TiCoCuAl(110) surface (Pmm2, orthorhombic), 8.7 Å film
functional: SevenNet-l3i5 (machine-learned potential)
surface energy per unit area: 1.37 J m-2

silicon-II(001) surface, 22.4 Å film
functional: SCC-DFTB (tight binding)
surface energy per unit area: 0.93 J m-2
measured: Si (Fd-3m): surface energy 1.24 J/m²

Ti2GaAl (Pmmm), (110) surface, 11.6 Å film
functional: r²SCAN
surface energy per unit area: 1.80 J m-2

zincblende indium(III) antimonide(110) surface (F-43m, cubic), 4.6 Å film
functional: SevenNet-l3i5 (machine-learned potential)
surface energy per unit area: 0.26 J m-2

fergusonite yttrium niobate(010) surface, 16.4 Å film
functional: r2SCAN+D3(BJ)-ATM
surface energy per unit area: 1.45 J m-2

L10 NiCu(110) surface, 14.2 Å film
functional: SevenNet-0 (machine-learned potential)
surface energy per unit area: 1.68 J m-2

NiAs-type chromium antimonide(10-10) surface, 10.4 Å film
functional: LDA
remark: doubtful: it includes the strain energy of another functional's geometry
surface energy per unit area: 1.23 J m-2

Fe<sub>2</sub>TeSe(11-20) surface (R-3m, rhombohedral), 7.3 Å film
functional: RPBE
remark: doubtful: it includes the strain energy of another functional's geometry
surface energy per unit area: 0.16 J m-2

TiNbP2 (Imm2), (100) surface, 9.9 Å film
functional: GGA-PBEsol
remark: doubtful: it includes the strain energy of another functional's geometry
surface energy per unit area: 2.62 J m-2

GaAlNAs(11-20) surface (P3m1, trigonal), 3.5 Å film
functional: GGA-PBEsol
surface energy per unit area: 0.21 J m-2

wurtzite indium(III) arsenide(10-10) surface, 3.7 Å film
functional: r²SCAN
surface energy per unit area: 0.43 J m-2
measured: InAs (F-43m): surface energy 0.43 J/m² (single crystal, (110) face, indentation)

SnGeTe<sub>2</sub>(110) surface (P4/mmm, tetragonal), 6.1 Å film
functional: WC
surface energy per unit area: 0.22 J m-2

TiSnO<sub>4</sub>(100) surface (Cmmm, orthorhombic), 10.0 Å film
functional: SCAN
remark: doubtful: it includes the strain energy of another functional's geometry
surface energy per unit area: 1.37 J m-2

CdHgSe<sub>2</sub>(11-20) surface (P3m1, trigonal), 8.7 Å film
functional: revPBE
remark: doubtful: it includes the strain energy of another functional's geometry
surface energy per unit area: 0.12 J m-2

rocksalt rubidium chloride(001) surface, 13.4 Å film
functional: GGA-PBE
surface energy per unit area: 0.10 J m-2

InGaO<sub>3</sub>(0001) surface (R-3, rhombohedral), 14.3 Å film
functional: PET-OMat-S (machine-learned potential)
surface energy per unit area: 1.01 J m-2

MgCuO3 (R-3), (0001) surface, 9.1 Å film
functional: PET-OMat-S (machine-learned potential)
surface energy per unit area: 0.68 J m-2

o-hafnium dioxide(100) surface (Pca2<sub>1</sub>, orthorhombic), 5.3 Å film
functional: PW91
remark: doubtful: it includes the strain energy of another functional's geometry
surface energy per unit area: 1.25 J m-2

TiCoSi(10-10) surface (P-62m, hexagonal), 15.6 Å film
functional: GGA-PBE
surface energy per unit area: 2.81 J m-2

CdZnSe<sub>2</sub>(11-20) surface (P3m1, trigonal), 6.2 Å film
functional: r²SCAN
surface energy per unit area: 0.33 J m-2

cesium hexaiodostannate(IV) (Fm-3m, cubic), (111) slab, 20.0 Å film
functional: PBEsol+D3(BJ)
remark: doubtful: it includes the strain energy of another functional's geometry
surface energy per unit area: 0.20 J m-2

fluorite cadmium(II) fluoride(111) surface (Fm-3m, cubic), 9.3 Å film
functional: WC
remark: doubtful: it includes the strain energy of another functional's geometry
surface energy per unit area: 0.53 J m-2

PtPdTe<sub>4</sub>(001) surface (P2<sub>1</sub>/c, monoclinic), 9.8 Å film
functional: LAK
remark: doubtful: it includes the strain energy of another functional's geometry
surface energy per unit area: 0.03 J m-2

wurtzite AlSb (P63mc), (11-20) surface, 10.9 Å film
functional: PBE+D2
remark: doubtful: it includes the strain energy of another functional's geometry
surface energy per unit area: 0.67 J m-2